{"formula": "Al substituting for Cu at the metastable form of the coincidence interface of Al-terminated θ-CuAl2(001) with N-terminated WC-type TaN(0001)", "case": "most favourable site, a single antisite atom per 1.08 nm², 3:15 in-plane cell ratio, misoriented by 15°, TaN strained 0.1%/-3.7%", "xc": "r2SCAN", "remark": "an idealized interface, with no sites tried inside the TaN; the clean interface may be only metastable; a lower structure may exist", "shortest Al-Al distance from the antisite atom [Å]": 2.61, "shortest Al-Cu distance from the antisite atom [Å]": 2.68, "Voronoi volume of the Al antisite atom [Å³]": 17.6}
{"formula": "Al substituting for Ni at the coincidence interface of NiAl(110) with two sheets of graphene", "case": "most stable site, one antisite atom per 1.04 nm², matched at 9:20 surface cells, rotated by 30°, graphene strained by 0.8% and -1.2%", "xc": "r2SCAN+rVV10", "remark": "an idealized interface, with no sites tried inside the graphene", "shortest Al-Al distance from the antisite atom [Å]": 2.64, "shortest Al-Ni distance from the antisite atom [Å]": 2.70, "shortest Al-C distance from the antisite atom [Å]": 3.35, "Bader charge of the Al antisite atom [e]": 0.18, "Voronoi volume of the Al antisite atom [Å³]": 18.0}